Calculated properties

Crystal  Case  Theory  Remark  net per-cycle Ir growth at 400 °C [atoms/nm²]
thermal ALD of Ir on Ir(211) from Ir(C2H4)2Cp, then O3  doses: 10 Pa for 2 s then 100 Pa for 10 s, with 5 s purges  a mean-field microkinetic model on rev-vdW-DF2 (worse than guessing on published processes)  this model missed its lab check; every site acts as a step edge in the model; the precursor already loosens a ligand as it lands; the model has no sink for the precursor's carbon, so any that stays limits growth; crowding rests on a rough rule; saturation is unsure, as dense layers rebuild the surface; etching; that may be false, as this functional puts deposition too far uphill; the outcome rests on a by-product's vapour pressure, which is very unsure; etching may be this functional's error  -2.8